DFT results

wurtzite magnesium sulfide, (101̄0) facet, 7.0 Å film / LAK / conduction band minimum below the vacuum level: 2.7 eV
potassium aluminum molybdate (P3̄m1, no. 164), (101̄0) facet, 9.7 Å film / PBE / conduction band minimum below the vacuum level: 5.7 eV
Zn₅S₃SeTe (Imm2, no. 44), (100) facet, 5.9 Å film / HSE06 / conduction band minimum below the vacuum level: 3.4 eV
1T-SnSSe, two-dimensional (2D) nanosheet, 2 layers / PBE+D3(BJ) (remark: doubtful) / conduction band minimum below the vacuum level: 5.5 eV
NaInS₂ (R3̄m, no. 166), (112̄0) facet, 5.7 Å film / PBE / conduction band minimum below the vacuum level: 3.5 eV
Mo₃S₄Se₂ (Cm, no. 8), two-dimensional (2D) nanosheet, 2 layers / PBE+D3(BJ) (remark: doubtful) / conduction band minimum below the vacuum level: 4.1 eV
GaAlSb2 (Pmc21), (010) surface, 22.5 Å film / HSE06@PBE / conduction band minimum below the vacuum level: 3.8 eV
Ta2O5 (Pmmn), (010) surface, 19.5 Å film / PBEsol / conduction band minimum below the vacuum level: 4.8 eV; vs experiment: Ta2O5 (phase not stated): electron affinity = 3.3 eV
YScN₂ (P4/mmm, no. 123), (110) facet, 7.0 Å film / PBEsol / conduction band minimum below the vacuum level: 3.1 eV
6H-zinc sulfide (P6₃mc, no. 186), (101̄0) facet, 10.8 Å film / LDA / conduction band minimum below the vacuum level: 4.3 eV; vs experiment: ZnS (phase not stated): electron affinity = 3.8 eV
W₂MoTeS₃Se₂, two-dimensional (2D) nanosheet / WC (remark: doubtful) / conduction band minimum below the vacuum level: 3.6 eV
zircon-type thorium silicate, (110) facet, 7.6 Å film / r2SCAN / conduction band minimum below the vacuum level: 2.6 eV